Computed values

formula, symmetry, case, theory, computed min. direct gap [eV]
In5GaSe3S3, P3m1, +0.75% biaxial strain in the (0001) plane, LDA, 0.222
scandium gallium nitride (ScGaN2), "P4/nmm, No. 129", with the lattice vectors of ScAlN2, HSE06, 1.406